intermetallic ThPd4 (P4/m); Meep, on r²SCAN; WGP extinction ratio at 365 nm: 36.0 dB; WGP transmittance at 365 nm: 64 %
CdCu2GeTe3S (Cm); r²SCAN+rVV10; largest principal value of the r2SCAN BTE lattice thermal conductivity tensor at 300 K: 4.30 W/(m·K)
manganese cobalt germanide (Mn3Co4Ge) (R-3m); r2SCAN; maximum magnetic moment on an individual atom: 3.12 μ_B; saturation magnetic polarisation J_s: 1.65 T; absolute DOS spin polarization at E_F: 96 %; E(lowest non-FM order) − E(FM): 13 meV per magnetic atom
intermetallic La2Cu2Tl (P4/mbm); r2SCAN; volumetric mass density: 8.24 g cm⁻³; ΔE vs. competing phases: 20 meV/atom; electronic density of states at the Fermi level N(E_F): 0.69 per eV per atom
calcium hafnium oxide (Ca2Hf7O16) (R-3), gap: HSE06, wavelength: 589, thickness: 500; r²SCAN with independent particles and HSE06's gap; polarization-dependent absorption edge shift: 0.02 eV; absorption coefficient at 589 nm: 0.00 per μm; theoretical maximum solar cell efficiency for a film 500 nm thick: 0.0 %; IPA optical dielectric constant: 4.02; Abbe no.: 47.9
Ga2SbP (P-4m2), gap: HSE06, wavelength: 589, thickness: 500; an independent-particle absorption spectrum (r²SCAN, shifted to HSE06's gap); theoretical absorption onset relative to the band gap: 0.19 eV; refractive index at 589 nm: 3.93; optical anisotropy Δn (589 nm): 0.082
cadmium indium chromium sulfide (CdInCrS4) (Imma); r2SCAN; E_form: -0.9 eV atom⁻¹
barium rhodium oxide (Ba5Rh6O18) (Im-3), (1 1 1) surface plane; r2SCAN (remark: perhaps lowered by a distortion); γ_surf: 0.8 J/m^2
Ga2ZnGeN4 (I-42m); Boltzmann equation in r²SCAN; wave-like tunneling fraction of the lattice thermal conductivity at 300 K from the Boltzmann transport equation with r2SCAN: 0.22 %; ratio of maximum to minimum directional lattice thermal conductivity at 300 K from the Boltzmann transport equation with the r2SCAN functional: 1.05; r2SCAN BTE phonon thermal conductivity κ_ph in the direction of poorest heat conduction at 300 K: 84.70 W/(m·K); ⟨Γ/ω⟩ (phonon BTE, r2SCAN, 300 K): 0.39 %; mean phonon thermal conductivity at 300 K calculated with the r2SCAN functional: 86.0 W/(m·K)
BaCr3P4O14 (P21/c), temperature: 600; r²SCAN+U; r2SCAN+U BTE 4ph share of heat-carrying phonon scattering at T = 600 K: 15.9 %; thermal-conductivity-weighted median phonon mean free path Λ_50 at 600 K (Boltzmann transport, r2SCAN with Hubbard U): 1.2 nm
lithium neodymium sulfide (LiNd2S3) (Immm); r2SCAN; bulk modulus B_0: 65 GPa
hafnium aluminum carbide (Hf4AlC3) (P63/mmc); r2SCAN; shear modulus: 144 GPa; Young's modulus: 340 GPa
magnesium gallium tin nitride (MgGa2SnN4) (I-42m); G₀W₀@r²SCAN (with r²SCAN's spin-orbit coupling added); theoretical direct QP gap (G₀W₀+SOC): 2.67 eV; theoretical offset of the smallest direct gap above the band gap in G0W0 with SOC: 0.00 eV
Mg4CdTe5 (I-4); r²SCAN+rVV10; E_form: -0.9 eV atom⁻¹
SnSi2O6 (C2/c); r2SCAN; κ_ph,a (300 K, r2SCAN BTE): 11.16 W/(m·K); b-axis κ_l at T = 300 K obtained by solving the BTE with the r²SCAN functional: 12.21 W/(m·K); κ_L,c(300 K) from DFT (r2SCAN) + phonon BTE: 16.34 W/(m·K); phonon MFP at 50% of cumulative κ_L at 300 K from the Boltzmann transport equation with r2SCAN: 76.2 nm; direction-averaged phonon thermal conductivity of the isotopically pure crystal at 300 K from the Boltzmann transport equation with r2SCAN: 13.06 W/(m·K); relative weight of four-phonon processes in the scattering of heat-conducting phonons at 300 K (r2SCAN Boltzmann transport): 8.0 %
rubidium potassium gold phosphide (RbK2Au3P2) (R-3m); r²SCAN+rVV10; largest principal value of the r2SCAN BTE lattice thermal conductivity tensor at 300 K: 0.78 W/(m·K)
Sr5Ge2Bi (I4/mcm); r2SCAN; shear modulus: 25 GPa; Young's modulus: 61 GPa
hexagonal barium monoaluminate (P63); BSE on r²SCAN; X-ray linear dichroism (XLD) at the oxygen K edge: 0.76 Mb; BSE core-exciton binding energy of the first O K-edge peak: 0.4 eV
zircon-type ZrSiO4; HSE06 with independent particles, at 248 nm; birefringence Δn at 248 nm from the HSE06 band structure (for a photon energy below the direct gap): 0.065; real part of the refractive index at 248 nm from HSE06 bands (provided the direct gap exceeds the photon energy): 2.04
Ca4ZnFe3Si8O24 (P2); r2SCAN; volumetric mass density: 3.71 g cm⁻³; ΔE vs. competing phases: 26 meV/atom; cohesive energy per atom: 6.05 eV atom⁻¹
Tl7Pb5 (Pmm2); r2SCAN; shear modulus: 6 GPa; Young's modulus: 18 GPa
intermetallic Zr2NiCu (P21/m), (0 1 2) surface plane, non-spin-polarized; r2SCAN; γ_surf: 1.8 J/m^2
intermetallic RhPd2Be3 (P4/mmm); r2SCAN; shear modulus: 104 GPa; Young's modulus: 265 GPa
Ga3SiCN3 (Pm); an optimally tuned hybrid with spin-orbit coupling; theoretical VBM–CBM gap: 4.2 eV